tetragonal La2 Ni4 P3 (space group I4̄m2, No. 119); HSE06 hybrid DFT (remark: without LO-TO splitting); highest optical phonon frequency at Γ 383 cm⁻¹
Ba2CuO3 (space group Immm), +1.2% biaxial strain in the (001) plane; PBEsol+DMFT; largest long-lived d-shell local moment in the paramagnetic state 0.045 μ_B; maximum equal-time d-shell moment 0.675 μ_B; QP mass enhancement 1.166
monoclinic In2 Se3 Y7 (space group C2/m, No. 12), +1.5% equibiaxial strain in (001); PET-OMAD-S (machine-learned potential); mean atomic volume 26.6 Å^3/atom
Cd4S2SeTe (space group P3m1), -1% uniaxial strain along [0001]; r2SCAN meta-GGA (remark: without LO-TO splitting); highest optical phonon frequency at Γ 289 cm⁻¹
rhombohedral Co1 Ga1 Ni2 O6 (space group R3, No. 146), +3% equibiaxial strain in (0001); HSE06 hybrid DFT; largest atomic spin magnetic moment 1.641 μ_B
orthorhombic Mn1 Nb4 Ru1 (space group Pmma, No. 51); MACE-MPA-0 (machine-learned potential); mean atomic volume 16.2 Å^3/atom
Li2AgAsSeS3 (space group Cm), +1.2% biaxial strain in the (100) plane; MACE-MPA-0 (machine-learned potential); mean atomic volume 22.8 Å^3/atom
orthorhombic Co5 Si3 (space group Cmmm, No. 65); GGA-PBEsol; net magnetic moment μ 0.08 Bohr magnetons per atom
orthorhombic Co1 Fe5 Mn1 Pt1 (space group Amm2, No. 38), 5 GPa; r2SCAN meta-GGA; net magnetic moment μ 2.39 Bohr magnetons per atom
orthorhombic Ag₃Sn, +2% equibiaxial strain in (100); rMS-RPBEl (remark: doubtful); DOS near E_F (about ±0.2 eV) 0.285 states/eV per atom
monoclinic Ba5 Bi1 O2 P1 (space group Cm, No. 8); r2SCAN meta-GGA (remark: doubtful: two programs disagree under PBEsol); unit-cell parameter a 14.29 angstrom; average nearest-neighbor distance 2.712 angstrom
triclinic Ca2 Cr1 P3 (space group P1̄, No. 2), -1% equibiaxial strain in (001); r2SCAN+rVV10; mean atomic volume 19.8 Å^3/atom